DFT results

- rutile HfO₂, pressurized to 9 GPa: PET-OMat-S (machine-learned potential) relative enthalpy ΔH (vs. fluorite phase) 31.76 meV per atom
- K2TeOF4 (space group Cmcm): SCAN calculated direct gap E_g,dir 5.377 eV
- ordered PbHf₀.₅Ti₀.₅O₃ (space group P4mm), +1.6% (110) biaxial strain, out-of-plane dimension fixed: PBEsol calculated energy band gap 2.38 eV
- CaCu5-type YCu₅, biaxial ε_∥ = -1%, (0001) plane: PET-OMat-S (machine-learned potential) E_strained − E_unstrained 1.648 meV per atom, mean biaxial stress (tension positive) -1.829 GPa